Calculated properties

Compound; Space group; Case; Method; Remark; Result
vapour-phase abstraction Al(CH3CH(CH3)O)(CH3)2 + Br → Al(CH3CH(CH2)O)(CH3)2 + HBr; -; -; CCSD(T)//ωB97X-D3(BJ); -; reaction enthalpy ΔH_r (298 K) 64.6 kJ mol⁻¹
2H-MoS2; P63/mmc; F on S's site next to O on S's site, 2H polytype, at the measured lattice, charge 0, Cs symmetry, local vibrational mode: the 3rd highest of 4; r2SCAN; -; "kinetic energy distribution (KED) fraction for the O atom in the defect 0.89; fractional contribution to the mode kinetic energy from a Mo neighbour 2.02 Å away from the O of the defect 0.05; angle of the mode eigenvector to the crystallographic c axis at the defect's oxygen atom 88 degrees"
excess B atom in non-crystalline Ta50C25N25; -; atom relaxed after insertion at the largest voids, unweighted mean over sites; RPBE on r2SCAN geometries; "the same calculation in r2SCAN missed its lab check; a learned potential made the glass; single hops understate the barrier to diffusion"; "lowest barrier for a single hop 0.95 eV; dissolution energy at the saddle point of the lowest-barrier hop, relative to bulk B 1.02 eV"
quartz (SiO2); P3221; carbon incorporated on the oxygen sublattice neighboring gallium incorporated on the silicon sublattice (C_O–Ga_Si), ground-state structure at each charge state q; r2SCAN; "the pair may not be bound; the supercell may bias an open shell's anisotropy; depends on the cell's size; not checked against measurements"; "algebraically smallest eigenvalue of P_ij, the elastic dipole tensor, in the -2 charge state with E_F at the valence-band edge (positive if the crystal expands) -13.6 eV; intermediate principal value of the elastic dipole tensor (positive = expansive) for charge state -2, Fermi level at the VBM 5.9 eV; largest eigenvalue of the defect force-dipole tensor at charge -2, with the Fermi level at the valence band edge (positive when the defect expands the lattice) 8.0 eV"
Cl at the coincidence interface of Ru(0001) with bcc Ta(110); -; one solute atom per 0.76 nm², matched at 6:5 surface cells, rotated by 19.5°, Ta strained by 0.2% and -1.8%; r2SCAN; "not checked against measurements; an idealized interface, with no sites tried inside the Ta"; minimum segregation energy over all sites, relative to a substitutional site in bulk Ru (negative if bound) -1.58 eV
clean AlAs(001)-c(4×4)β; -; reaction AsH3(g) → AsH2* + H* (dissociative adsorption) at the two atoms of one dimer (bare As and bare As), the dimer is the middle one of its block, 1.28 nm² cell; HSE06-D3(BJ)//r2SCAN+rVV10; r2SCAN+rVV10 missed its lab check on barriers; "barrier height ΔE‡ referenced to the adsorbed reactant state 1.73 eV; E_TS relative to the separated reactants 1.30 eV; overall kinetic barrier (largest E_later − E_earlier over all pairs of states) 1.73 eV"
thermal atomic layer deposition of ruthenium on the Ru(10-11) surface with Ru(dmbd)(CO)3 followed by O2 and then H2; -; doses: 10 Pa for 2 s then 100 Pa for 10 s then 100 Pa for 10 s, with 5 s purges, dmbd: 2,3-dimethylbutadiene; a mean-field microkinetic model on optB88-vdW//rev-vdW-DF2 (worse than guessing on published processes); "this model missed its lab check; the precursor already loosens a ligand as it lands; the model has no sink for the precursor's carbon, so any that stays limits growth; no sign that the precursor is stable; saturation is unsure, as dense layers rebuild the surface"; upper temperature limit of the ALD window (scanned from 50 to 400 °C) 400 °C
BP:Be (F-43m, [Be] = 2.7×10²¹ cm⁻³, 6.25% of the B sublattice); -; periodic charge-neutral doping, pristine r2SCAN lattice constants, SOC not included; r2SCAN; not checked against measurements; "depth of E_F below the valence-band edge for rigid undoped-host bands with the same hole count 0.552 eV; rigid-band density of states at the Fermi level of the undoped host at the same hole concentration 7.8e+21 per eV per cm³"
addition reaction RuO4 + GeH4 → RuO2(GeH3O)(OH) in the gas phase; -; -; r2SCAN-D4//ωB97X-D3(BJ); not checked against measurements; enthalpy barrier at 298 K with respect to the free reactants on the singlet potential energy surface 15.8 kJ mol⁻¹
Si dangling bond with two Si and one O back bonds near the Si(001)/HfO2 interface; -; 0.6 Å into the Si from interface 2, the lower (001) face of Si against HfO2, total charge 0, reaction: Si• + HF → Si-F + H; r2SCAN; "one path at one site in one model; not checked against measurements"; reaction energy ΔE_r with non-interacting reactants and non-interacting products -0.31 eV
2H-AlN; -; germanium incorporated on the aluminum sublattice neighboring silicon incorporated on the aluminum sublattice (Ge_Al–Si_Al), charge -1, spin 1/2, about Cs symmetry, nucleus: N with 3 Al at 1.83 to 1.87 Å and 1 Ge at 2.03 Å, 2.03 Å from the atom with the most spin, mean of 2 alike; HSE06; this charge is never the stable one; "smallest-magnitude principal value of the ¹⁴N hyperfine tensor 3.48 MHz; nitrogen-14 hyperfine interaction tensor eigenvalue with the middle absolute value 3.63 MHz; principal ¹⁴N hyperfine coupling constant of largest magnitude 9.77 MHz; part of the ¹⁴N hyperfine constant a_iso due to core-electron spin polarization -1.47 MHz"
wurtzite ZnO; P63mc; platinum incorporated on the zinc sublattice (Pt_Zn), ground-state structure at each charge state q; r2SCAN; "the spin is unsure; not checked against measurements"; "algebraically smallest eigenvalue of P_ij, the elastic dipole tensor, in the +2 charge state with E_F at the valence-band edge (positive if the crystal expands) 8.2 eV; intermediate principal value of the elastic dipole tensor (positive = expansive) for charge state +2, Fermi level at the VBM 15.0 eV; largest eigenvalue of the defect force-dipole tensor at charge +2, with the Fermi level at the valence band edge (positive when the defect expands the lattice) 15.0 eV"
a-In-Ga-O (cation ratio In:Ga = 2:1); -; "O atom (bonded to 4 In; 3.66 Å from the defect) at interstitial H (charge -1; as a hydroxyl; nearest metals Ga at 2.5 Å, In at 2.7 Å, In at 2.8 Å, In at 3.0 Å and In at 3.1 Å)"; LAK on r2SCAN geometries; "such values missed their lab check; a learned potential made the glass; it may ionize in a larger cell; metals trap two of the electrons, and in HSE06 such forms are almost never as stable as charge +1; includes a lasting rearrangement of the glass"; ¹⁷O quadrupolar coupling constant C_Q 1.65 MHz
amorphous Al2O3 surface with OH at an areal density of 7.2 nm⁻²; -; "Cl atom (bonded to Mo; accepting 2 H bonds from O; one of 4 alike) of intact adsorbed MoCl5, at a coverage of 0.90/nm²"; HSE06 ΔSCF on r2SCAN+rVV10 geometries; "not checked against measurements; one small patch, and a learned potential made the glass; the surface is metastable, as it has a lower form"; Cl 2p3/2 core-level shift (CLS) from the line of Cl bound to H in gas-phase HCl -3.52 eV
A-La2O3; -; carbon incorporated on the lanthanum sublattice (C_La), charge +1, at a 4-fold site of O, 4-fold site of O and a 4-fold site of O, C1 symmetry, local vibrational mode: the 3rd highest of 6, mostly of atoms other than the defect's C; RPBE at r2SCAN's lattice; "its lab check passed, but had no case like this; the structure may be metastable in r2SCAN"; harm. freq. 1004 1/cm
bare β-Si3N4(0001); -; reaction BCl3 → BCl2* + Cl* (dissociative adsorption), 1.50 nm² cell; r2SCAN+rVV10; not checked against measurements; "reactant adsorption energy (negative if bound) -1.79 eV; energy of reaction from isolated reactants to product -4.44 eV"
CH3CH(CH3)CH3(ads) → CH3CH(CH2)CH3(ads) + H(ads) on Al/Cu-terminated η2-CuAl(001) in the b < c < a axis setting; -; -; RPBE//rev-vdW-DF2; the reactant is unbound in this method, so this means little; activation energy from the adsorbed reactant 1.64 eV
SiO2 on the basal planes of 4H-SiC; -; "C atom (bonded to 4 Si at 1.75 to 1.88 Å; 2.5 Å from the defect's centre; 1.6 Å into the 4H-SiC from the interface at the Si face (0001) of 4H-SiC) at a C dangling bond (backed by three Si, a C adatom over a second-layer C) with N in place of the C (charge 0; 0.3 Å into the amorphous SiO2 from the interface at the Si face (0001) of 4H-SiC) in a stack"; HSE06 ΔSCF; "atoms' shifts narrowly missed their lab check; one small model of the interface; atoms move off their sites"; shift in the carbon 1s core-electron binding energy from its mean inside the pristine 4H-SiC -0.25 eV
Mo2N; I41/amd; freestanding [100]-oriented nanowire, 0.93 nm in diameter,, 24-atom Mo16N8 repeat unit; RPBE on rescaled r2SCAN geometries; not checked against measurements; "excess energy with respect to bulk at 0 K 0.621 eV/atom; surface excess energy based on nominal area at 0 K 1.90 J m-2"
the reaction OH* → H* + O* on Ir(211) precovered with 9.1 O per nm²; -; 1.09 nm² cell; harmonic transition-state theory on rev-vdW-DF2; "this method missed its lab check on clean surfaces' barriers; the layer rearranges into a higher form than its reference, and a lower one may exist; the layer has a lower arrangement that the search missed; the search may have missed a lower arrangement of the layer"; "log10(k_1/s⁻¹), forward step, T = 200 °C 1.2; log10(k_1/s⁻¹), forward step, T = 300 °C 3.2; log10(k_1/s⁻¹), forward step, T = 400 °C 4.7"
a Ga vacancy near the interface of pseudomorphic Al0.5Ga0.5N on GaN(0001); -; 6.2 Å into the GaN from interface 1, the Ga face, (0001), of GaN against Al0.5Ga0.5N, at a site bonded to 4 N; HSE06; "one site in one model; this method missed its lab check"; A_iso(14N) of the atom with the highest spin population, q = 0 12.4 MHz
amorphous Sc2O3; -; one H2 molecule, at one cell's lowest site, centred 2.25 Å from the nearest atom of the undisturbed glass, closest contact H to O 2.06 Å; rev-vdW-DF2 on r2SCAN+rVV10 geometries; "not checked against measurements; a learned potential made the glass; for the intact gas, which may also react with the glass"; ΔE_sol (free gas → dissolved state, negative if exothermic) 0.17 eV
H interstitial near the interface between Al2O3 and In-terminated InAs(001); -; 2.1 Å into the InAs from interface 2, the lower cation-terminated (001) face of InAs against Al2O3, bonded to 1 As at charge +1, bonded to 1 In at charge -1; HSE06; "one site in one model; one charge is only metastable; includes a wider rearrangement of the stack; not converged with the cell's size; this method missed its lab check"; "E(+1/-1) − E_V, with E_V of InAs 0.69 eV; E_CBM(InAs) − ε(+1/-1) -0.45 eV; defect level (+1/-1) above E_V of a-Al2O3 2.51 eV; conduction band minimum of amorphous Al2O3 minus the (+1/-1) charge transition level 2.93 eV"
a 2-atom Nb cluster on bare GaAs(110); -; unreacted with the surface; rev-vdW-DF2; "the same calculation in r2SCAN+rVV10 missed its lab check; an atom lies within the surface; rests on an intact structure that is metastable against reacting with the surface"; flat-lying to heaped or upright conversion energy -0.23 eV